Computed values

Crystal & Space group & Method & Result \\
\hline
Tl2CuAuSe4 & I-4 & r²SCAN+rVV10 & imaginary dielectric function ε2 (interband only) at 0.5 eV 11; imaginary dielectric function ε2 (interband only) at 0.75 eV 15; imaginary dielectric function ε2 (interband only) at 1 eV 21; imaginary dielectric function ε2 (interband only) at 1.25 eV 15; imaginary dielectric function ε2 (interband only) at 1.5 eV 13; imaginary dielectric function ε2 (interband only) at 2 eV 8.1 \\
SrPdZn2 & R-3m, No. 166 & r2SCAN & imaginary dielectric function ε2 (interband only) at 0.5 eV 37; imaginary dielectric function ε2 (interband only) at 0.75 eV 44; imaginary dielectric function ε2 (interband only) at 1 eV 21; imaginary dielectric function ε2 (interband only) at 1.25 eV 12; imaginary dielectric function ε2 (interband only) at 1.5 eV 11; imaginary dielectric function ε2 (interband only) at 2 eV 6.2 \\
Sc2TaAg & P4/mmm, No. 123 & r2SCAN & imaginary dielectric function ε2 (interband only) at 3 eV 10; imaginary dielectric function ε2 (interband only) at 5 eV 7.0 \\
Pd5Au5In2 & C2/m, No. 12 & r2SCAN & imaginary dielectric function ε2 (interband only) at 3 eV 9.2; imaginary dielectric function ε2 (interband only) at 5 eV 5.6 \\